Calculated properties

According to r2SCAN + spin-orbit coupling, tetragonal AlCo₂Sc (No. 123) has an orbital moment of Co for c-axis magnetisation of 0.037 μB and a Co orbital magnetic moment (spin quantization axis along a) of 0.043 μB. At the r2SCAN + spin-orbit coupling level, LiVHP2O7 (P-1) shows a m_orb(V) for M ∥ [−0.35 1 −0.31] of -0.027 μB. At the r2SCAN + spin-orbit coupling level, tetragonal Co₂ZrSc₂ (No. 127) shows a Sc orbital moment for magnetization along [1 1̄ 0] of -0.005 μB. According to r2SCAN + spin-orbit coupling, CaReBr6 (R-3) has a m_orb(Re) for M ∥ [0.06 −0.24 1] of -0.065 μB, a m_orb(Br) for M ∥ [0.06 −0.24 1] of 0.011 μB, a m_orb(Re) for M ∥ [1 0.18 −0.02] of -0.061 μB and a m_orb(Br) for M ∥ [1 0.18 −0.02] of 0.012 μB.